According to DFT (r2SCAN), the Ca(Hf)-Si(Hf) complex in m-hafnium(IV) oxide (q = -2) has a Bader charge of O (one atom 1.3 Å from the defect's centre) of -1.49 e, a Bader charge of O (one atom 1.4 Å from the defect's centre) of -1.49 e, a Bader charge of O (one atom 2.4 Å from the defect's centre) of -1.49 e, a Bader charge of O (one atom 2.6 Å from the defect's centre) of -1.34 e, a Bader charge of O (one atom 2.7 Å from the defect's centre) of -1.29 e and a Bader charge of O (one atom 3.0 Å from the defect's centre, the lower in value of 2 sorts there) of -1.51 e.